DFT results

| crystal | case | theory | remark | theoretical intrinsic coercivity from the steepest slope of the polarization-reversal path, forward [MV/cm] | backward intrinsic coercive field (maximum-slope estimate from the switching path) [MV/cm] |
|---|---|---|---|---|---|
| polar orthorhombic (Pca21) HfO2 with Sc on 3.12% of the cation sites and V on 3.12% of the cation sites | stress-free, one quasi-random Hf30ScVO64 cell, uniform polarization reversal with oxygen crossing the cation planes, through Pbcm | r2SCAN+rVV10 | this method missed its lab check; real films switch at far lower fields | 16.0 | 15.9 |
| wurtzite AlN with Zn on 16.7% of the cation sites and Hf on 16.7% of the cation sites | (0001) film at 0% biaxial strain, one quasi-random Al32Zn8Hf8N48 cell, uniform polarization reversal through the layered hexagonal structure | DFT (r2SCAN) | the same calculation in r2SCAN+rVV10 missed its lab check; real films switch at far lower fields | 27.8 | 27.7 |
| polar orthorhombic (Pca21) Hf0.5Zr0.5O2 with Al on 6.25% of the cation sites and F on 3.12% of the anion sites | stress-free, one quasi-random Hf15Zr15Al2O62F2 cell, uniform polarization reversal with oxygen crossing the cation planes, through Pbcm | DFT (LDA) | the same calculation in r2SCAN+rVV10 missed its lab check; real films switch at far lower fields | 14.1 | 14.0 |
| N,H-codoped polar orthorhombic ZrO2 (Pca2_1) with N on 3.12% and H on 3.12% of the anion sites | stress-free, Zr32O60N2H2 cell, uniform polarization reversal with oxygen crossing the cation planes, through Pbcm | DFT-PBEsol | the same calculation in r2SCAN+rVV10 missed its lab check; real films switch at far lower fields | 15.1 | 14.9 |
| cerium-doped ZrO2 in the polar Pca2_1 phase, Ce on 12.5% of cation sites | (001) film at -2% biaxial strain, one quasi-random Zr28Ce4O64 cell, uniform polarization reversal through the tetragonal structure | r2SCAN+rVV10 | this method missed its lab check; real films switch at far lower fields | 7.4 | 7.0 |
| Ba/Nb co-substituted Pca2₁ Hf0.5Zr0.5O2 (Ba on 6.25% of cation sites, Nb on 12.5% of cation sites) | stress-free, one quasi-random Hf13Zr13Nb4Ba2O64 cell, uniform polarization reversal with oxygen crossing the cation planes, through Pbcm | DFT (r2SCAN) | the same calculation in r2SCAN+rVV10 missed its lab check; real films switch at far lower fields | 12.6 | 15.1 |
| cerium-doped Hf0.5Zr0.5O2 in the polar Pca2_1 phase, Ce on 12.5% of cation sites | (111) film at +2% biaxial strain, one quasi-random Hf14Zr14Ce4O64 cell, uniform polarization reversal through the tetragonal structure | DFT (LDA) | the same calculation in r2SCAN+rVV10 missed its lab check; real films switch at far lower fields | 8.0 | 7.1 |
| Pca2₁ Hf0.5Zr0.5O2 with 3.12% Sr on cation sites, compensated by vacancies on 1.56% of O sites | (001) film at +3% biaxial strain, one quasi-random Zr16Hf15SrO63 cell, uniform polarization reversal with the polar and spacer layers swapping roles | r2SCAN+rVV10 | this method missed its lab check; the path passes a structure below both polar states; real films switch at far lower fields | 23.5 | 20.0 |
| Ca/Nb co-substituted Pca2₁ ZrO2 (Ca on 6.25% of cation sites, Nb on 12.5% of cation sites) | stress-free, one quasi-random Zr26Nb4Ca2O64 cell, uniform polarization reversal with oxygen crossing the cation planes, through Pbcm | DFT (r2SCAN) | the same calculation in r2SCAN+rVV10 missed its lab check; real films switch at far lower fields | 14.4 | 17.6 |
| polar orthorhombic (Pca21) ZrO2 with Ga on 6.25% of the cation sites and compensating vacancies on 1.56% of the O sites | (001) film at -1% biaxial strain, one quasi-random Zr30Ga2O63 cell, uniform polarization reversal with the polar and spacer layers swapping roles | r2SCAN+rVV10 | this method missed its lab check; real films switch at far lower fields | 6.8 | 3.7 |
| polar orthorhombic (Pca21) HfO2 with Sc on 6.25% of the cation sites and compensating vacancies on 1.56% of the O sites | (001) film at 0% biaxial strain, one quasi-random Hf30Sc2O63 cell, uniform polarization reversal through the tetragonal structure | DFT (r2SCAN) | the same calculation in r2SCAN+rVV10 missed its lab check; real films switch at far lower fields | 15.6 | 14.8 |
| Pca2₁ HfO2 with 6.25% Ca on cation sites, compensated by vacancies on 3.12% of O sites | (001) film at -2% biaxial strain, one quasi-random Hf30Ca2O62 cell, uniform polarization reversal with oxygen crossing the cation planes, through Pbcm | DFT (r2SCAN) | the same calculation in r2SCAN+rVV10 missed its lab check; real films switch at far lower fields | 21.9 | 22.0 |